Task: estimate the PBEsol result for perovskite-phase CaZrO3 (biaxially strained (001) film, ε = -3%, space group P21/m, pseudo-cubic frame with a ≤ b) (remark: the same calculation in PBEsol on the r2SCAN+rVV10 structure missed its lab check).
Answer: optical permittivity along a 4.74, optical permittivity along b 4.62 and optical permittivity along c 4.76

Task: estimate the LDA result for anatase-phase TiO2 in which 2 La and 1 W replace Ti atoms in a cell of 8 formula units (lowest-energy configuration found, zero stress, space group P1, axes of the ideal anatase cell with a ≤ b) (remark: the same calculation in PBEsol on the r2SCAN+rVV10 structure missed its lab check; the anatase cell is probably only metastable; the anatase cell is partly reconstructed).
Answer: optical permittivity along a 5.38, optical permittivity along b 5.67 and optical permittivity along c 5.01

Q: What does PBEsol give for Ca-doped BaTiO3 perovskite (6 Ca replacing Ba per 8 f.u.) (single SQS cell, stress σ = 0, SG P42mc, pseudocubic setting with a ≤ b ≤ c) (remark: the same calculation in PBEsol on the r2SCAN+rVV10 structure missed its lab check)?
A: The optical permittivity along a is 6.10, the optical permittivity along b is 6.10 and the optical permittivity along c is 5.59.

Q: What does LDA give for perovskite-phase SrTiO3 ((001) film clamped to the lattice of SrMoO3, space group Ima2, pseudocubic axes a ≤ b) (remark: the same calculation in PBEsol on the r2SCAN+rVV10 structure missed its lab check)?
A: The optical permittivity along a is 5.91, the optical permittivity along b is 5.91 and the optical permittivity along c is 6.21.

Q: What does PBEsol give for a rutile TiO2 supercell (16 formula units) containing 1 oxygen vacancy and 1 Be substituting for Ti (minimum-energy configuration among those examined, no residual stress, sp. gr. P1, rutile parent-cell axes (a ≤ b)) (remark: the same calculation in PBEsol on the r2SCAN+rVV10 structure missed its lab check; the rutile cell is partly reconstructed; the rutile cell can't hold a distortion that may lower it)?
A: The optical permittivity along a is 6.40, the optical permittivity along b is 6.45 and the optical permittivity along c is 7.63.

Q: What does PBEsol give for a (111) rs-MgO/rs-BeO SL (1 and 1 cation planes in turn, stress-free, space group R32, pseudocubic axes a ≤ b ≤ c) (remark: the same calculation in PBEsol on the r2SCAN+rVV10 structure missed its lab check; the rock-salt cell is probably only metastable; the structure is a saddle, not a minimum)?
A: The optical permittivity along a is 3.42, the optical permittivity along b is 3.42 and the optical permittivity along c is 3.42.

Task: estimate the LDA result for perovskite-phase SrSnO3 (biaxially strained (001) film, ε = -1%, space group P21/m, pseudo-cubic frame with a ≤ b) (remark: the same calculation in PBEsol on the r2SCAN+rVV10 structure missed its lab check).
Answer: optical permittivity along a 4.32, optical permittivity along b 4.31 and optical permittivity along c 4.36

Q: What does PBEsol on r2SCAN+rVV10 geometries give for rutile TiO2 ((110) film clamped to the lattice of IrO2, space group Cmm2, the ideal rutile cell's axes a ≤ b) (remark: this method missed its lab check)?
A: The optical permittivity along a is 7.39, the optical permittivity along b is 7.39 and the optical permittivity along c is 7.43.

Q: What does LDA give for (Al, H) co-doped rutile TiO2 (1 Ti-site Al and 1 interstitial H in 8 f.u.) ((110) layer lattice-matched by strain to RuO2, lowest in energy of the arrangements tried, space group P1, parent rutile cell axes with a ≤ b) (remark: the same calculation in PBEsol on the r2SCAN+rVV10 structure missed its lab check)?
A: The optical permittivity along a is 6.63, the optical permittivity along b is 6.75 and the optical permittivity along c is 7.32.

Q: What does PBEsol give for perovskite-phase BaSnO3 (biaxially strained (001) film, ε = -1%, space group I4/mcm, pseudo-cubic frame with a ≤ b) (remark: the same calculation in PBEsol on the r2SCAN+rVV10 structure missed its lab check; functionals give different space groups)?
A: The optical permittivity along a is 4.91, the optical permittivity along b is 4.91 and the optical permittivity along c is 4.95.

Q: What does PBEsol on r2SCAN+rVV10 geometries give for anatase-phase TiO2 in which 2 Ga and 2 Ta replace Ti atoms in a cell of 8 formula units (most stable of the configurations tested, unstressed C2/m structure, axes as in ideal anatase with a ≤ b) (remark: this method missed its lab check)?
A: The optical permittivity along a is 5.72, the optical permittivity along b is 5.57 and the optical permittivity along c is 5.28.

Task: estimate the LDA result for rutile TiO2 ((100) film strained 50% of the way to the lattice of MoO2, space group Pnnm, the ideal rutile cell's axes) (remark: the same calculation in PBEsol on the r2SCAN+rVV10 structure missed its lab check).
Answer: optical permittivity along a 7.12, optical permittivity along b 7.34 and optical permittivity along c 8.86

Q: What does PBEsol give for rutile TiO2 with 1 Al for Ti and 1 interstitial H in 8 formula units (lowest arrangement found, (110) film at 0% biaxial strain, space group P1, the ideal rutile cell's axes a ≤ b) (remark: the same calculation in PBEsol on the r2SCAN+rVV10 structure missed its lab check)?
A: The optical permittivity along a is 6.37, the optical permittivity along b is 6.45 and the optical permittivity along c is 7.46.

Task: estimate the PBEsol result for anatase-phase TiO2 with 1 La substituted for Ti and 1 Li inserted interstitially in a cell of 8 formula units (lowest-energy configuration found, zero stress, space group P1, axes of the ideal anatase cell with a ≤ b) (remark: the same calculation in PBEsol on the r2SCAN+rVV10 structure missed its lab check).
Answer: optical permittivity along a 5.87, optical permittivity along b 5.80 and optical permittivity along c 5.49

Q: What does PBEsol give for a rutile TiO2 supercell (8 formula units) containing 1 oxygen vacancy and 1 Ba substituting for Ti (lowest-energy configuration found, relaxed to zero stress, space group Cm, parent rutile axes with a ≤ b) (remark: the same calculation in PBEsol on the r2SCAN+rVV10 structure missed its lab check; the rutile cell is partly reconstructed)?
A: The optical permittivity along a is 5.22, the optical permittivity along b is 5.22 and the optical permittivity along c is 5.72.

Q: What does LDA give for Zr-substituted rutile TiO2 (1 Zr_Ti per 8-f.u. cell) (fully strained epitaxial (101) film on MoO2, P1 phase, ideal rutile axes) (remark: the same calculation in PBEsol on the r2SCAN+rVV10 structure missed its lab check; for one orientation of the dopants)?
A: The optical permittivity along a is 6.31, the optical permittivity along b is 6.59 and the optical permittivity along c is 8.09.

Q: What does PBEsol give for rutile TiO2 with 2 B for Ti and 1 O vacancy in 12 formula units (lowest arrangement found, stress-free, space group P1, the ideal rutile cell's axes a ≤ b) (remark: the same calculation in PBEsol on the r2SCAN+rVV10 structure missed its lab check; the rutile cell is partly reconstructed; the rutile cell can't hold a distortion that may lower it)?
A: The optical permittivity along a is 6.12, the optical permittivity along b is 6.12 and the optical permittivity along c is 6.75.

Q: What does LDA give for rutile TiO2 ((100) film at +0.5% biaxial strain, space group Pnnm, the ideal rutile cell's axes) (remark: the same calculation in PBEsol on the r2SCAN+rVV10 structure missed its lab check)?
A: The optical permittivity along a is 7.44, the optical permittivity along b is 7.52 and the optical permittivity along c is 8.89.

Task: estimate the PBEsol result for perovskite-phase LaAlO3 ((001) film at +1% biaxial strain, space group Imma, pseudocubic axes a ≤ b) (remark: the same calculation in PBEsol on the r2SCAN+rVV10 structure missed its lab check).
Answer: optical permittivity along a 4.80, optical permittivity along b 4.80 and optical permittivity along c 4.70

Task: estimate the PBEsol on r2SCAN+rVV10 geometries result for rutile TiO2 codoped with 1 Dy_Ti and 1 F_O per 8 f.u. (lowest-energy configuration found, relaxed to zero stress, space group Cm, parent rutile axes with a ≤ b) (remark: this method missed its lab check).
Answer: optical permittivity along a 6.15, optical permittivity along b 6.15 and optical permittivity along c 6.95

Q: What does PBEsol on r2SCAN+rVV10 geometries give for rutile TiO2 ((001) layer strained 25% of the way to a lattice match with RhO2, symmetry P42/mnm, ideal rutile parent-cell axes, a ≤ b) (remark: this method missed its lab check)?
A: The optical permittivity along a is 7.47, the optical permittivity along b is 7.47 and the optical permittivity along c is 8.81.

Q: What does LDA give for Ruddlesden-Popper Sr2ZrO4 ((001) film at 0% biaxial strain, space group P42/ncm, the ideal Ruddlesden-Popper cell's axes a ≤ b) (remark: the same calculation in PBEsol on the r2SCAN+rVV10 structure missed its lab check)?
A: The optical permittivity along a is 4.23, the optical permittivity along b is 4.23 and the optical permittivity along c is 4.18.

Task: estimate the LDA result for the RP-type layered perovskite Ca2HfO4 ((001) film, ε_biaxial = +2%, SG Pbca, ideal RP axes a ≤ b) (remark: the same calculation in PBEsol on the r2SCAN+rVV10 structure missed its lab check).
Answer: optical permittivity along a 4.10, optical permittivity along b 4.10 and optical permittivity along c 3.98

Q: What does PBEsol give for an anatase TiO2 supercell of 8 formula units with 4 Ti replaced by Al and 2 O vacancies (lowest-energy configuration found, zero stress, space group P1, axes of the ideal anatase cell with a ≤ b) (remark: the same calculation in PBEsol on the r2SCAN+rVV10 structure missed its lab check; the anatase cell is probably only metastable; the anatase cell is partly reconstructed)?
A: The optical permittivity along a is 4.11, the optical permittivity along b is 4.17 and the optical permittivity along c is 4.60.